With r2SCAN+U, we obtain for tetragonal Ba2CrSnO6 (space group I4/mmm, tetragonal) a Pugh's ratio B/G of 1.51, a speed of longitudinal sound waves of 6.70 km/s, a transverse elastic wave velocity v_t of 3.97 km/s, an average sound velocity of 4.40 km/s, a Debye characteristic temperature of 556 K and a minimum phonon thermal conductivity of 1.5 W/m-K.
With r2SCAN+U, we obtain for rhombohedral RbNa2UBr6 (space group R3, rhombohedral) a total magnetic moment per atom of 0.30 μ_B/atom.
Calculations on monoclinic ThSnTe3 (space group P21/m, monoclinic) with r2SCAN with spin–orbit coupling yield a spin splitting ΔE_VB of 0.00 meV, a spin-splitting coefficient α_VB of 0.00 eV Å, a magnitude of the conduction-band spin splitting of 0.00 meV and a linear spin-splitting coefficient of the conduction band of 0.00 eV Å.
Calculations on cubic Ta6NbGa (space group Pm-3, cubic) with r²SCAN yield a DOS at the Fermi level (SOC included) of 0.65 per eV per atom.